Computed values

Crystal, Space group, Functional, Volume [Å³/atom]
Hf2Zr3N5, R-3m, GGA-PBEsol, 12
Zn5SSe2Te2, R3m, GGA-PBE, 25